Computed values

At the PBE level, an ultrathin sheet of orthorhombic GeS in Pnma, #62 (1-layer) shows a hole effective mass mh* harmonically averaged over directions of 0.382 m_0.
According to PBEsol, ordered In0.2Al0.8P0.6As0.4(100) surface in Imm2, #44 (6.0 Å thick film) has an ionization potential (IP) of 5.3 eV.